DFT results

amorphous SiO2 with 4.1 Si-CH3 per nm², band of the symmetric Si-C stretch of CH3 bonded to Si (one mode per cell), 1.5 nm² surface cell by r²SCAN+rVV10 (remark: one small patch, and a learned potential made the glass; less sure, as it couples to atoms that were held) -> share of the named motion in the band 70 %
intermediate in the aqueous oxidation of the Si-P bond of SiH2(OH)-PH2 (a cluster model of phosphorus-doped silicon) by ClO⁻, 3 further explicit waters, etchant at 1 mol/L, multistep oxidation; at this point: adduct by ωB97M-V/SMD//B3LYP-D4 -> Si-P Wiberg bond order (bond to the leaving group) 0.90, intrinsic atomic orbital charge on the central Si 1.00 e, intrinsic atomic orbital charge on the leaving P -0.23 e
GaAs (F-43m, No. 216), Bi_As at the As core of the perfect 60° dislocation, Burgers vector 1/2⟨110⟩, line along ⟨110⟩, glide plane (111), core structure: glide set, with a 5/7 ring and a single period, one defect per 16.0 Å of line by DFT (r2SCAN) -> distance from Bi to its nearest atom (in the bulk, charge 0) 2.64 Å, Löwdin charge of Bi (in the bulk, charge 0) 0.20 e, relaxation volume (in the bulk, charge 0) 15.7 Å³
substoichiometric polar Pca2_1 Hf0.5Zr0.5O2 with uncompensated oxygen vacancies occupying 3.12% of the O sublattice, (111) film, equibiaxial strain 0%, one SQS realization (Hf16Zr16O62), lowest unconstrained path found for polarization switching in 32 f.u. by DFT (r2SCAN) (remark: not checked against measurements; a path that begins at a vacancy wasn't tried) -> switching barrier 58.6 meV per formula unit
amorphous indium gallium zinc oxide with an atomic ratio of In:Ga:Zn = 4:1:1, In atom (bonded to 6 O; 3.59 Å from the defect) at an O vacancy (charge 0; the missing O was bonded to 3 In and 1 Zn; nearest metals In at 1.9 Å, In at 2.2 Å, Zn at 2.5 Å, In at 2.6 Å and Ga at 3.2 Å) by DFT (r2SCAN) (remark: such values missed their lab check, which had only other elements; a learned potential made the glass) -> quadrupole coupling C_Q of ¹¹⁵In 250 MHz, field-gradient asymmetry η 0.83
bare (111)-oriented copper surface, O atom (in C4H10AlO; bonded to C and Al, and to Cu of the surface) of the adsorbed product of the step AlMe2(OiPr) → AlMe(OiPr)* + Me*, surface coverage 1.14 nm⁻² by PBEsol ΔSCF on r²SCAN+rVV10 geometries (remark: its lab check passed, but had no case like this; the product may have lower forms) -> core-level O 1s binding energy (from the Fermi level, calibrated to one measured line) 531.18 eV
amorphous GaZnO_x (Ga/Zn = 1/2), O atom (neighbours Ga at 1.85 Å (which has 4 O), Zn at 1.97 Å (4 O), Zn at 2.02 Å (4 O), Zn at 2.12 Å (5 O)), defect-free quenched configuration #6, spectral broadening 1 eV, measured ZnO peak used as the energy calibration standard by LAK with a full core hole on r²SCAN geometries (remark: such values missed their lab check; a learned potential made the glass) -> onset of the O K-edge absorption (where the cross-section reaches 0.25 Mb) 531.97 eV, centroid of the O K-edge absorption (over 528 to 548 eV) 538.76 eV, peak energy of the O K-edge absorption (1st of 3 peaks) 535.0 eV, peak energy of the O K-edge absorption (2nd of 3 peaks) 538.5 eV, peak energy of the O K-edge absorption (3rd of 3 peaks) 541.0 eV
transition state for the gas-phase ligand-exchange reaction ZrF4 + BCl3 → ZrClF3 + BCl2F, step 1 of 2 along the singlet reaction coordinate by ωB97X-D3(BJ) -> magnitude of the imaginary frequency 165 cm-1, total Hirshfeld charge on the first reactant's atoms -0.08 e